| formula | case | theory | remark | distance between the newly bonded Rh and Si atoms in the first product [Å] | Mayer's bond order for the new rhodium-silicon bond in the first-listed product | partial atomic charge (Hirshfeld) on Rh in product 1 [e] |
|---|---|---|---|---|---|---|
| gas-phase silylation reaction RhCl(PF₃)₂ + SiHCl₃ → Rh(SiCl₃)(PF₃)₂ + HCl | - | ωB97X-D3(BJ) | an atom bridges the metal and another atom in the product | 2.24 | 0.91 | -0.04 |
| gas-phase silylation Rh(hfac)(CO)2 + SiHCl3 → Rh(SiCl3)(CO)2 + Hhfac | Hhfac: hexafluoroacetylacetone (enol), hfac: hexafluoroacetylacetonate | ωB97X-D3(BJ) | - | 2.24 | 0.88 | 0.06 |